{"formula": "Co5IrSc6", "sg": "Cmmm", "case": "(0 1 0) surface plane, 6.6 Å film", "xc": "HSE06", "remark": "doubtful", "net magnetic moment [μB/atom]": 0.36}